Computed values

Within DFT (PBEsol), neutral interstitial H in Nb6WIr intermetallic (Amm2) (32-atom cell) is found to have a density of states N(E) averaged over approximately EF ± 0.4 eV of 0.632 states/eV per atom.
Within HSE12s, a sheet of TaW2SnS8 is found to have a density of states N(E) averaged over approximately EF ± 0.4 eV of 0.227 states/eV per atom.
Within DFT-LDA, Hf2 Nb1 S3 Te3 (P3m1) is found to have a density of states N(E) averaged over approximately EF ± 0.4 eV of 0.434 states/eV per atom.
Within r2SCAN+rVV10, a neutral Mo-on-Zr antisite defect in Mo1 Se1 Te3 Zr1 (P3m1) (24-atom cell) is found to have a density of states N(E) averaged over approximately EF ± 0.4 eV of 0.403 states/eV per atom.